According to LC-ωPBE-D3(BJ)/SMD//B3LYP-D4, the aqueous oxidation of the In-P bond of In(OH)2(H2O)-PH2 (a cluster model of InP) by H2O2 with H3O⁺ (3 further explicit waters, etchant at 1 mol/L, its parts already together, multistep oxidation) (remark: this method missed its lab check; no saddle was found, so a constrained structure stands in for it; includes the metal's uptake of water; the metal may hold too few waters) has a ΔG of TS2 vs. separated reactants (In–O formation, 25 °C) of -347.4 kJ/mol.
According to PBEsol, C-for-O substitution in the TiN(001)/a-Ta₂O₅/TiN(001) stack (excess O: 5.2 nm⁻²) (topmost electrode plane facing the oxide at interface 1, 1 Ta + 1 Ti ligands, N_s = 8.6×10¹³ cm⁻²) (remark: one site in one model; the defect moves or rebonds away from this site; includes a wider rearrangement of the stack; only its sign was checked against measurements) has a ΔΦ_e, positive for increasing effective work function of 0.02 eV.
According to r2SCAN, the hcp-Re(0001)/bcc-W(110) interface (stack order bottom → top, 15:14 coincidence-lattice match, strained by at most 0.7%, twist angle 11° between consecutive crystals' close-packed rows) (remark: this method missed its lab check; an idealized interface) has a W_ad of the Re/W interface with Re below of 5.28 J/m².
At the RPA@PBEsol//r2SCAN+rVV10 level, PH3 adsorbed on bare Mo(110) (coverage 0.89 per nm², intact) (remark: not checked against measurements; at best metastable, as a reacted form is lower in r2SCAN+rVV10) shows an E_ads (negative for stable adsorption) of -0.18 eV.
According to transition-state theory on optB88-vdW//r2SCAN+rVV10, the reaction [C6H6N]* + SiH2I2 → I* + [C6H6N]SiH2I at a full inhibitor layer of aniline (bound by aniline → C6H6N* + ½ H2; 5.4 per nm²), less one molecule per cell, on Cu(111) (clean surface) (in-plane cell area 1.48 nm², pressure of the gas 10 Pa) (remark: not checked against measurements; from a constrained structure, not a true saddle; the top may be a constrained point on the way into the layer; with estimated vibrations) has an activation energy of the reaction from the adsorbed state, from the local Arrhenius slope at 400 °C of 1.22 eV, a log k (base 10, k in s⁻¹) for the surface reaction from the adsorbed state at 400 °C of 5.0, a decadic logarithm of the reverse reaction rate constant, k in s⁻¹, at 400 °C of -8.8 and a log10 of the reaction probability per surface collision at 400 °C of -9.0.
At the HSE06+D3(BJ) level, a dangling bond on twofold Al-coordinated O with H added near the interface between amorphous Al₂O₃ and a WSe₂ monolayer (in the amorphous Al₂O₃, 1.5 Å away from interface 1) (remark: one site in one model) shows a total spin magnetization in charge state 0 of 0.00 μB.
According to one-shot HSE06 on r2SCAN+rVV10 orbitals and geometries, a t-ZrO₂ (110) slab in vacuum (P42/nmc, 6 cation layers) (indexed with a = 3.6 Å, b = 3.6 Å, c = 5.2 Å, 2 × (O → 2 F) per 26 Å² surface cell on each side) (remark: not checked against measurements) has an E_rel of the parent crystal (reference: bulk monoclinic P21/c) of 96.6 meV per cation.
According to PBEsol, tetragonal (P42/nmc) Hf0.5Zr0.5O2 with Ge on 3.12% of the cation sites and uncompensated vacancies on 3.12% of the O sites (stress-free, one quasi-random Zr16Hf15GeO62 cell) (remark: the same calculation in r2SCAN+rVV10 missed its lab check) has a relative energy (polar Pca2_1 phase = 0) of 23.7 meV per formula unit.
According to r2SCAN, an O atom (bonded to 1 In, 1 Ga and 2 Zn; 3.34 Å from the defect) at an O vacancy holding two H (charge +2; as one H on metal and a hydroxyl; the missing O was bonded to 1 In and 3 Zn; nearest metals Zn at 1.7 Å, Zn at 2.2 Å, Zn at 2.2 Å, In at 2.5 Å and Zn at 3.0 Å) in amorphous In-Ga-Zn oxide (In:Ga:Zn = 2:1:3) (remark: such values missed their lab check; a learned potential made the glass) has a ¹⁷O NMR quadrupolar coupling parameter C_Q of 4.13 MHz and a quadrupole asymmetry parameter η of 0.25.
According to r2SCAN + T-matrix and Boltzmann transport, H_N in wurtzite AlN (defect charge -1, 1 unpaired spin, H shifted off its lattice site, akin to an interstitial-vacancy complex, no phonon scattering by electrons or holes, 1E20 defects/cc, mean over crystal directions) (remark: this method missed its lab check on dopants that give free carriers; the defect's scattering is probably a little low; leaves out scattering by the defect's spin or reorientation; the change in the bonds probably reaches beyond the atoms calculated) has a relative reduction in κ_ph (300 K) of 70 % and an additional thermal resistivity at 300 K of 6.6 m K/kW.
At the PBEsol + Boltzmann transport with a constant mean free path level, RuSb in Pnma (r2SCAN structure, axes b < a < c) (remark: the same calculation in r2SCAN missed its lab check) shows an apparent carrier conc. n_Hall at 295 K (from magnitude of avg. R_H) of 3.74 ×10²² cm⁻³ and a Hall mobility at 295 K divided by the mean free path in nm of 1.36 cm²/Vs.
According to optB88-vdW//r2SCAN+rVV10, the reaction O-[C4H12NSi]* + Hf(NMe2)4 → O-Hf(NMe2)3* + [C4H12NSi]NMe2 (Hf(NMe2)4 = tetrakis(dimethylamido)hafnium) at a full inhibitor layer of bis(dimethylamino)dimethylsilane (bound by SiMe2(NMe2)2 + H* → SiC4H12N* + C2H7N; 1.7 per nm²), less one molecule per cell, on non-crystalline HfO₂ with 6.7 surface OH groups per square nanometer (slab cell with a surface area of 1.19 nm²) (remark: not checked against measurements; one patch of a glass that a learned potential made; other bonds change too) has a reaction energy before product desorption, relative to the separated reactants of -1.61 eV.
At the scalar-relativistic Hartree-Fock level, a free pair of neutral vanadium and yttrium atoms (lowest electronic state found, relative to the separated-atom limit) (remark: not checked against measurements) shows a pair potential V(r) at r = 0.6 Å of 876.8 eV, a pair potential V(r) at r = 0.7 Å of 525.2 eV, a pair potential V(r) at r = 0.8 Å of 316.3 eV, a pair potential V(r) at r = 0.9 Å of 194.0 eV, a pair potential V(r) at r = 1 Å of 124.0 eV and a pair potential V(r) at r = 1.1 Å of 80.32 eV.
At the RPBE on rescaled r2SCAN geometries level, a free-standing 0.73 nm thick (111) film of W in Im-3m (8 atomic layers) (remark: not checked against measurements) shows an E − E_bulk per atom at 0 K of 0.975 eV/atom and a surface excess energy based on nominal area at 0 K of 3.53 J/m².
At the a collision-limit estimate on ωB97M(2)//PBE0-D3(BJ) level, the gas-phase reaction GeH3(SiMe3) → GeH3 + SiMe3 (remark: not checked against measurements) shows a log₁₀ of the upper-bound high-pressure-limit rate coefficient in s⁻¹ at 200 °C of -16.9, a log₁₀ of the upper-bound high-pressure-limit rate coefficient in s⁻¹ at 300 °C of -10.7 and a log₁₀ of the upper-bound high-pressure-limit rate coefficient in s⁻¹ at 400 °C of -6.5.
According to RPBE + transition-state theory with a kT/h prefactor, a Si dangling bond back-bonded to three O atoms near the Si(001)/SiO₂ interface, model 3 (3.6 Å into the amorphous SiO2 from interface 2, total charge 0, reaction: Si• + H2O → Si-OH + H) (remark: one path at one site in one model; the released atom ends up bonded, not free; not checked against measurements) has a common logarithm of the forward rate coefficient in s⁻¹, with zero-point correction, at 125 °C of 4.7 and a common logarithm of the forward rate coefficient in s⁻¹, with zero-point correction, at 400 °C of 8.3.
According to HSE06 ΔSCF on r2SCAN+rVV10 geometries, a Ru atom (bonded to 7 C) of gaseous tricarbonyl(1,3-cyclohexadiene)ruthenium (Ru(chd)(CO)3) (isolated gas-phase molecule) (remark: its lab check passed, but lacked some of these elements; less sure for a transition metal in a compound) has a core-level Ru 3d5/2 binding-energy shift (relative to Ru bonded to 10 C in gaseous RuCp2) of 1.50 eV.
At the HISS + transition-state theory with r2SCAN prefactors level, interstitial H in amorphous In-Ga-Zn oxide (In:Ga:Zn = 1:3:6) (mean over sites) (remark: a learned potential made the glass; not checked against measurements; only 15 of 32 sites gave a value; a larger cell would probably lower r2SCAN's barrier at most sites) shows a log10 of the hop rate (s⁻¹) for the lowest-barrier jump of metal-bound H to form a hydroxyl, charge state -1, 100 °C of -5.2, a log10 of the hop rate (s⁻¹) for the lowest-barrier jump of metal-bound H to form a hydroxyl, charge state -1, 250 °C of 0.0 and a log10 of the hop rate (s⁻¹) for the lowest-barrier jump of metal-bound H to form a hydroxyl, charge state -1, 400 °C of 3.0.
According to r2SCAN, fcc Al(111) roughened by a compact island of about half a monolayer of its own atoms (lateral cell area of 111 Å²) (remark: not checked against measurements) has a share of surface-reflected electrons that conserve k∥ of 0.36 and a probability of electron reflection into another band of 0.10.
At the LAK on r2SCAN geometries level, an O atom (bonded to 2 In and 1 Ga; 3.14 Å from the defect) at an O vacancy (charge +2; the missing O was bonded to 1 In, 1 Ga and 1 Zn; nearest metals Zn at 2.1 Å, In at 2.5 Å, Ga at 3.0 Å, Ga at 3.1 Å and Ga at 3.5 Å) in amorphous InGaZnO₄ quenched at 270 K/ps (remark: such values missed their lab check; a learned potential made the glass) shows a ¹⁷O NMR quadrupolar coupling parameter C_Q of 4.16 MHz.
According to PBEsol, the band of the rock of CH3 bonded to N (mixed with the antisymmetric deformation of CH3 bonded to N; the highest in wavenumber of 3 such; 2 modes per cell) at the reacting site after the step N-H* + SiMe2(NMe2)2 → N-SiMe(NMe2)2* + CH4 on β-Si₃N₄(0001) (NH₂: 6.0 nm⁻², NH: 6.0 nm⁻²) (A_cell = 1.5 nm²) (remark: not checked against measurements; the product may have lower forms) has an infrared intensity per cell for polarization perpendicular to the surface of 18 km/mol.
At the HSE06 level, Co on In's site in bixbyite In2O3 in Ia-3 (charge +1, spin 1/2, on the In site with 6 O at a mean 2.18 Å, about S6 symmetry) shows a total net spin on cobalt atoms of 1.33 electrons, a total net spin on indium atoms of 0.02 electrons and a total net spin on oxygen atoms of -0.35 electrons.
According to r2SCAN + SOC + Boltzmann transport with a constant mean free path, Nb₄NiSi in P4/mcc (r2SCAN-optimized geometry) (remark: the same calculation in r2SCAN missed its lab check; so anisotropic that a polycrystal's value can lie far from the mean) has an ordinary low-field Hall coefficient R_H for B ∥ a at 295 K (negative for electrons) of 1.79 ×10⁻¹⁰ m³/C, an ordinary weak-field Hall coefficient at 295 K with the field along the c axis (negative for electron-like carriers) of 7.03 ×10⁻¹⁰ m³/C and a 295 K ordinary Hall coeff. (low field, avg. over directions, − for electrons, + for holes) of 3.53 ×10⁻¹⁰ m³/C.
At the r2SCAN level, Hf,C-codoped wurtzite Al₀.₇₅Sc₀.₂₅N with 2.08% of the cation sites occupied by Hf and 2.08% of the anion sites by C (zero stress, one Al₃₅Sc₁₂HfCN₄₇ special quasirandom structure (SQS), single-domain) (remark: the same calculation in r2SCAN+rVV10 missed its lab check) shows a piezoelectric strain constant d33 of 16.1 pm/V, a piezoelectric strain constant d31 of -5.8 pm/V, a piezoelectric strain constant d15 of -2.3 pm/V and an effective piezoelectric coefficient d33,f of a clamped film along c of 9.85 pm/V.